Computed values

compound	case	functional	theoretical VBM–CBM gap [eV]
Heusler MnCo2Sn	+3% axial strain in the [110] direction	r²SCAN	0.0